Calculated properties

crystal & symmetry & case & theory & remark & result \\
\hline
β-silicon nitride & - & $\mathrm{As_{Si}}$, spin-polarized, total moment 1 μB at charge state -2 and 0 μB at charge state -3 & HSE06 + one-dimensional multiphonon theory & it has rearranged away from the named sites; one charge is never the lowest (negative U); other routes probably dominate; the repulsion is overstated; such values missed their lab check badly, and real capture can be far faster & electron capture cross-section σ$_n$ at 300 K via direct multiphonon emission, defect charge q = -2 before capture 1e-21 cm²; electron capture cross-section σ$_n$ at 150 K via direct multiphonon emission, defect charge q = -2 before capture 3.7e-23 cm²; electron capture cross-section σ$_n$ at 450 K via direct multiphonon emission, defect charge q = -2 before capture 4.6e-21 cm²; direct multiphonon rate coefficient for electron capture at T = 300 K into the defect with initial charge q = -2 1.4e-14 cm³/s; E$_σ$ for electron capture near 300 K, initial charge state q = -2 0.11 eV \\
bixbyite indium(III) oxide & - & $\mathrm{Bi_{In}}$, In sublattice position coordinated by 6 O atoms, mean separation 2.19 Å, total spin magnetization 1 μB (charge state +1), 0 μB (charge state 0) & DD-r2SCAN + one-dimensional multiphonon theory with HSE06 coupling & from an extrapolated curve; near or past the s-wave limit, so it only shows fast capture; such values missed their lab check badly, and real capture can be far faster & electron capture cross-section σ$_n$ at 300 K via direct multiphonon emission, defect charge q = +1 before capture 2.4e-13 cm² \\
baddeleyite-type hafnia & - & $\mathrm{As_{O}}$, O site type: 4 × Hf at mean 2.20 Å, spin polarization 0 μB at q = +5 and 1 μB at q = +4, metastable minimum used for q = +5 & DD-r2SCAN + one-dimensional multiphonon theory with HSE06 coupling & it has rearranged away from the named sites; one charge is never the lowest (negative U); an unsure charge correction; the host also self-traps holes; the repulsion is overstated; such values missed their lab check badly, and real capture can be far faster & direct multiphonon hole capture cross-section at 300 K, charge state +4 6.2e-24 cm² \\
α-aluminum oxide & R-3c, #167 & $\mathrm{Hf_{Al}}$, spin-polarized, total moment 0 μB at charge state -1 and 1 μB at charge state -2 & HISS + one-dimensional multiphonon theory with HSE06 coupling & depends on where the coupling is taken; such values missed their lab check badly, and real capture can be far faster & electron capture cross-section σ$_n$ at 300 K via direct multiphonon emission, defect charge q = -1 before capture 3.9e-19 cm² \\
4H-silicon carbide & - & $\mathrm{Be_{C}}$, quasi-cubic (k) C site, total magnetic moment 0 μB for q = +2 and 1 μB for q = +1, metastable configuration for q = +1 & HISS + one-dimensional multiphonon theory with HSE06 coupling & it has rearranged away from the named sites; one charge is never the lowest (negative U); such values missed their lab check badly, and real capture can be far faster & direct multiphonon hole capture cross-section at 300 K, charge state +1 4.5e-23 cm² \\
2H-aluminum nitride & - & $\mathrm{Ge_{Al}}$, spin-polarized, total moment 1 μB at charge state 0 and 0 μB at charge state -1 & HISS + one-dimensional multiphonon theory with HSE06 coupling & one charge is never the lowest (negative U); one vibration describes it poorly; near or past the s-wave limit, so it only shows fast capture; depends on where the coupling is taken; such values missed their lab check badly, and real capture can be far faster & electron capture cross-section σ$_n$ at 300 K via direct multiphonon emission, defect charge q = 0 before capture 2e-13 cm² \\
zincite (zinc oxide) & - & $\mathrm{V_{Zn}}$, spin-polarized, total moment 1 μB at charge state -1 and 0 μB at charge state -2 & DD-r2SCAN + one-dimensional multiphonon theory with HSE06 coupling & the carrier changes its orbital on the way; from an extrapolated curve; near or past the s-wave limit, so it only shows fast capture; depends on where the coupling is taken; such values missed their lab check badly, and real capture can be far faster & direct multiphonon hole capture cross-section at 300 K, charge state -2 3.5e-15 cm² \\
HfSiO4 & I41/amd & vacancy of Si, net spin 1 μB at charge -3 and 0 μB at charge -4, in a metastable form at charge -3 & r2SCAN + one-dimensional multiphonon theory with HSE06 coupling & one charge is never the lowest (negative U); an unsure charge correction; from an extrapolated curve; other routes probably dominate; such values missed their lab check badly, and real capture can be far faster & direct multiphonon hole capture cross-section at 300 K, charge state -4 4e-19 cm² \\
zinc-blende Si$_{0.5}$Ge$_{0.5}$ & F-43m, #216 & $\mathrm{V_{Si}}$, ordered-alloy cell, N↑ − N↓ equivalent to 3 μB with defect charge -1 and 2 μB with defect charge -2 & HSE06 + one-dimensional multiphonon theory & the spin is unsure; from an extrapolated curve; other routes probably dominate; such values missed their lab check badly, and real capture can be far faster & direct multiphonon hole capture cross-section at 300 K, charge state -2 6.7e-22 cm²; direct multiphonon hole capture cross-section at 450 K, charge state -2 1.3e-19 cm²; C$_p$ (300 K, direct multiphonon capture, defect charge q = -2 before capture) 1.2e-14 cm³/s; thermal activation energy of σ$_p$ near 300 K, hole capture by the defect in charge state -2 0.37 eV \\
zinc-blende indium phosphide & - & $\mathrm{Ga_{P}}$, spin-polarized, total moment 1 μB at charge state -1 and 0 μB at charge state -2 & r2SCAN + one-dimensional multiphonon theory with HSE06 coupling & from an extrapolated curve; other routes probably dominate; such values missed their lab check badly, and real capture can be far faster & direct multiphonon hole capture cross-section at 300 K, charge state -2 7.4e-21 cm² \\
alpha-quartz silica & P3$_2$21, #154 & $\mathrm{F_{O}}$, spin magnetic moments of 1 and 0 μB in charge states 0 and -1, respectively, metastable in charge state 0 & HSE06 + one-dimensional multiphonon theory & one charge is never the lowest (negative U); it has rearranged away from the named sites; one vibration describes it poorly; other routes probably dominate; such values missed their lab check badly, and real capture can be far faster & direct multiphonon hole capture cross-section at 300 K, charge state -1 4.5e-19 cm²; direct multiphonon hole capture cross-section at 150 K, charge state -1 2.9e-19 cm²; direct multiphonon hole capture cross-section at 450 K, charge state -1 1.1e-18 cm²; C$_p$ (300 K, direct multiphonon capture, defect charge q = -1 before capture) 2.6e-12 cm³/s; thermal activation energy of σ$_p$ near 300 K, hole capture by the defect in charge state -1 0.04 eV \\
monoclinic gallium(III) oxide & - & $\mathrm{N_{i}}$, spin-polarized, total moment 1 μB at charge state +4 and 0 μB at charge state +3 & DD-r2SCAN + one-dimensional multiphonon theory with HSE06 coupling & the same atoms are lower as another defect; other routes probably dominate; such values missed their lab check badly, and real capture can be far faster & electron capture cross-section σ$_n$ at 300 K via direct multiphonon emission, defect charge q = +4 before capture 9e-21 cm² \\
hexagonal gallium nitride & - & $\mathrm{Ga_{N}}$, spin-polarized, total moment 3 μB at charge state +1 and 2 μB at charge state 0 & DD-r2SCAN + one-dimensional multiphonon theory with HSE06 coupling & from an extrapolated curve; other routes probably dominate; such values missed their lab check badly, and real capture can be far faster & electron capture cross-section σ$_n$ at 300 K via direct multiphonon emission, defect charge q = +1 before capture 1.5e-18 cm² \\
diamond cubic silicon & - & $\mathrm{H_{i}}$, spin magnetic moments of 1 and 0 μB in charge states 0 and -1, respectively, metastable in charge state 0 & HSE06 + one-dimensional multiphonon theory & one charge is never the lowest (negative U); other routes probably dominate; such values missed their lab check badly, and real capture can be far faster & electron capture cross-section σ$_n$ at 300 K via direct multiphonon emission, defect charge q = 0 before capture 1.7e-19 cm²; electron capture cross-section σ$_n$ at 150 K via direct multiphonon emission, defect charge q = 0 before capture 7.2e-21 cm²; electron capture cross-section σ$_n$ at 450 K via direct multiphonon emission, defect charge q = 0 before capture 1.7e-18 cm²; direct multiphonon rate coefficient for electron capture at T = 300 K into the defect with initial charge q = 0 3.6e-12 cm³/s; E$_σ$ for electron capture near 300 K, initial charge state q = 0 0.14 eV \\
diamond-cubic germanium & - & $\mathrm{N_{Ge}}$–$\mathrm{Si_{Ge}}$ center, spin-polarized, total moment 0 μB at charge state +1 and 1 μB at charge state 0 & HISS + one-dimensional multiphonon theory with HSE06 coupling & such values missed their lab check badly, and real capture can be far faster & direct multiphonon hole capture cross-section at 300 K, charge state 0 1.3e-16 cm² \\
InGaZnO$_4$ (IGZO) & P2/m, #10 & $\mathrm{Si_{Ga}}$–$\mathrm{V_{O}}$ center, cation-ordered structure, O site coordinated by 2 Ga + 2 Zn, average distance 1.99 Å, total magnetic moment 1 μB for q = +2 and 0 μB for q = +1, metastable configuration for q = +2 & r2SCAN + one-dimensional multiphonon theory with HSE06 coupling & one charge is never the lowest (negative U); the pair isn't bound at some charges; other routes probably dominate; depends on where the coupling is taken; such values missed their lab check badly, and real capture can be far faster & direct multiphonon hole capture cross-section at 300 K, charge state +1 2e-20 cm² \\
hexagonal lanthana & P-3m1, #164 & $\mathrm{Mn_{La}}$, spin magnetic moments of 3 and 4 μB in charge states +1 and 0, respectively, metastable in charge state 0 & r2SCAN + one-dimensional multiphonon theory with HSE06 coupling & one charge is never the lowest (negative U); from an extrapolated curve; other routes probably dominate; such values missed their lab check badly, and real capture can be far faster & electron capture cross-section σ$_n$ at 300 K via direct multiphonon emission, defect charge q = +1 before capture 9.5e-19 cm² \\
MgO (magnesium oxide) & Fm-3m, #225 & $\mathrm{P_{O}}$, spin-polarized, total moment 1 μB at charge state +2 and 2 μB at charge state +1 & HISS + one-dimensional multiphonon theory with HSE06 coupling & one charge is never the lowest (negative U); a lower electronic state was found; one vibration describes it poorly; such values missed their lab check badly, and real capture can be far faster & direct multiphonon hole capture cross-section at 300 K, charge state +1 1.6e-17 cm² \\